The band of the N-C stretch of CH2 bonded to C and N (mixed with the C-C stretch of CH3 bonded to C; the lower in wavenumber of 2 such; one mode per cell) at the reacting site after the step Ge-H* + Hf(NEtMe)4 → Ge-NEtMe* + HfH(NEtMe)3 on H-saturated Ge(100)-2×1 (two H per dimer, one on each Ge) (cell covering 1.3 square nanometres) was studied in r2SCAN+rVV10 (remark: not checked against measurements; the product may have lower forms), where its infrared intensity (per cell, field normal to the surface) equals 11 km/mol.

Within rev-vdW-DF2, the band of the scissor of CH2 bonded to two C (2 modes per cell) at the reacting site after the step Ru(chd)(CO)3 → Ru(chd)(CO)2* + CO (chd = 1,3-cyclohexadiene) on (0001) face of beta-Si3N4 carrying 6.0 NH2 sites and 6.0 NH sites per nm² (cell covering 1.5 square nanometres) (remark: not checked against measurements; the product may have lower forms) is found to have an infrared intensity (per cell, field normal to the surface) of 1.1 km/mol.

The band of the symmetric C-H stretch of CH3 bonded to Si (3 modes per cell) at the reacting site before the step O-SiMe3* + ZrCp(NMe2)3 → O-Zr(C5H5)(NMe2)2* + SiMe3(NMe2) (earlier: SiMe3(NMe2) binds at O-H and loses NMe2 as HNMe2) on α-cristobalite SiO2(101) with 4.9 single silanols per nm² (1.6 nm² cell) was studied in DFT (PBEsol) (remark: not checked against measurements; rough, from few k-points), where its infrared intensity (per cell, summed over both in-plane directions) equals 6.8 km/mol.

Within r2SCAN+rVV10, the band of the umbrella of CH3 bonded to Si (3 modes per cell) at the reacting site before the step O-SiMe3* + TiCl4 → O-TiCl3* + SiMe3Cl (earlier: SiMe3(NMe2) binds at O-H and loses NMe2 as HNMe2) on hydroxylated α-Al2O3(0001) slab bearing 15.3 bridging OH per square nanometer of surface (cell covering 1.4 square nanometres) (remark: not checked against measurements) is found to have an infrared intensity (per cell, field normal to the surface) of 31 km/mol.

The band of the rock of CH3 bonded to Si (the 3rd highest in wavenumber of 3 such; one mode per cell) at the reacting site after the step SiMe3* → SiMe2* + Me* (earlier: SiMe3(NMe2) dissociates at its bond to NMe2) on uncovered (111) face of iridium (cell covering 1.0 square nanometres) was studied in rev-vdW-DF2 (remark: not checked against measurements; the product may have lower forms), where its infrared intensity (per cell, field normal to the surface) equals 0.0 km/mol.

Within DFT (PBEsol), the band of the bend of GeH bonded to three Si (2 modes per cell) at the reacting site before the step Si-H* + Hf(NEtMe)4 → Si-Hf(NEtMe)3* + HNEtMe on Si0.5Ge0.5(100)-(2×1), with one H on each dimer atom (1.2 nm² cell) (remark: not checked against measurements; one random arrangement of the alloy) is found to have an infrared intensity (per cell, field normal to the surface) of 0.2 km/mol.

The band of the skeletal bend at CH bonded to two C and two W (mixed with the W-C stretch of CH bonded to two C and W; one mode per cell) at the reacting site after the step RuCp2 → Ru(C5H5)* + C5H5* on uncovered (110) face of tungsten (cell covering 1.1 square nanometres) was studied in r2SCAN+rVV10 (remark: not checked against measurements; the product may have lower forms), where its infrared intensity (per cell, field normal to the surface) equals 0.1 km/mol.

Within r2SCAN+rVV10, the band of the in-plane vibration of H bonded to three Ru (mixed with the bend of CH bonded to two C and Ru; the lower in wavenumber of 2 such; 2 modes per cell) at the reacting site before the step C5H5* + H* → CpH (earlier: CpH dissociates at a bond to H) on uncovered (0001) face of ruthenium (cell covering 1.0 square nanometres) (remark: not checked against measurements) is found to have an infrared intensity (per cell, field normal to the surface) of 0.0 km/mol.

The band of the bend of OH bonded to three La (mixed with the antisymmetric La-O stretch of O bonded to Hf and three La; skeletal bend at La bonded to eight O; the 4th highest in wavenumber of 4 such; one mode per cell) at the reacting site before the step O-H* + O-HfCl3* → (O)2HfCl2* + HCl (earlier: HfCl4 binds at O-H and loses Cl as HCl) on hydroxylated hexagonal La2O3(0001), with 10.0 OH per nm² (1.2 nm² cell) was studied in rev-vdW-DF2 (remark: not checked against measurements; one of several forms of this termination; less sure, as it couples to atoms that were held), where its infrared intensity (per cell, field normal to the surface) equals 0.4 km/mol.

Within rev-vdW-DF2, the band of the symmetric Si-C stretch of CH3 bonded to Si (one mode per cell) at the reacting site after the step SiMe3(NMe2) → SiMe3* + NMe2* on bare Cu(110) (1.1 nm² cell) (remark: not checked against measurements; the product may have lower forms) is found to have an infrared intensity (per cell, field normal to the surface) of 6.5 km/mol.

The band of the rock of AsH2 bonded to Ge (mixed with the wag of AsH2 bonded to Ge; one mode per cell) at the reacting site after the step AsH3(g) → AsH2* + H* (at two bonded surface atoms (bare Ge and bare Ge)) on otherwise H-covered Si(110) (1.3 nm² cell) was studied in rev-vdW-DF2 (remark: not checked against measurements; the product may have lower forms), where its infrared intensity (per cell, field normal to the surface) equals 1.7 km/mol.

Within rev-vdW-DF2, the band of the bend of OH bonded to two Ga (one mode per cell) at the reacting site after the step O-GaMe2* + H2O → O-GaMe(OH)* + CH4 (earlier: GaMe3 binds at O-H and loses Me as CH4) on a-InGaZnO4 (6.9 OH/nm²) (cell covering 1.2 square nanometres) (remark: not checked against measurements; one small patch, and a learned potential made the glass; the product may have lower forms) is found to have an infrared intensity (per cell, field normal to the surface) of 25 km/mol.

The band of the wag of NH2 bonded to Ga and Hf (one mode per cell) at the reacting site after the step N-H* + HfCl4 → N-HfCl3* + HCl on (10-10) face of GaN whose topmost Ga atoms each carry one NH2 and whose topmost N atoms each carry one H (cell covering 1.0 square nanometres) was studied in DFT (PBEsol) (remark: not checked against measurements; the product may have lower forms; rough, from few k-points), where its infrared intensity (per cell, summed over both in-plane directions) equals 170 km/mol.

The band of the antisymmetric Hf-N stretch of N bonded to two C and Hf (mixed with the torsion of CH3 bonded to N; skeletal bend at N bonded to two C and Hf; 2 modes per cell) at the reacting site after the step C-H* + Hf(NMe2)4 → C-Hf(NMe2)3* + HNMe2 on diamond C(111):H surface (one H per top-layer C) (cell covering 0.9 square nanometres) was studied in DFT (PBEsol) (remark: not checked against measurements; the product may have lower forms; less sure, as it couples to atoms that were held; rough, from few k-points), where its infrared intensity (per cell, summed over both in-plane directions) equals 46 km/mol.

The band of the Si-N stretch of N bonded to three Al and Si (mixed with the symmetric Al-N stretch of N bonded to three Al and Si; skeletal bend at Al bonded to four N; one mode per cell) at the reacting site after the step SiMe3(NMe2) → SiMe3* + NMe2* on bare AlN(10-10) surface (cell covering 0.9 square nanometres) was studied in r2SCAN+rVV10 (remark: not checked against measurements; the product may have lower forms), where its infrared intensity (per cell, field normal to the surface) equals 51 km/mol.

Within DFT (PBEsol), the band of the scissor of NH2 bonded to two Hf (one mode per cell) at the reacting site before the step N-H* + SiMe3(NMe2) → N-SiMe3* + HNMe2 on monoclinic HfO2(001) surface after amination, with 3.8 bridging NH2 per nm² and 3.8 bridging OH per nm² (cell covering 1.1 square nanometres) (remark: not checked against measurements; rough, from few k-points) is found to have an infrared intensity (per cell, summed over both in-plane directions) of 3.6 km/mol.